With HSE06 hybrid DFT, we obtain for Mg3HgSeTe3 (space group P3m1) a calculated energy gap of 1.4 eV.

Calculations on PbAg2SiS2Se2 (space group Fmm2) with HSE06 hybrid DFT yield a calculated energy gap of 1.9 eV.